Calculated properties

DFT (r2SCAN) gives MgAg3 (space group Imma) a theoretical bandgap of 0.00 eV.

r2SCAN+rVV10 gives SrSb2SeF (space group #12) a mass per unit volume of 5.64 g/cm³ and a DOS(EF) of 0.019 per eV per atom.

r2SCAN, of the electrons alone, at long wavelengths gives Pb2PoTe (space group #166) a linear birefringence of 0.025 and a n of 5.322.

hybrid DFT (HSE06) predicts that Ta2NbN5 (space group Cmcm) has a theoretical bandgap of 2.04 eV.